Computed values

As2PS6 [P-31m] | vdW-DF3-opt1 (remark: doubtful: the cell and its end members may not have kept one structure) | energy relative to the composition-weighted average of AsS2 and PS2 in their P-3m1 forms -25.74 meV per atom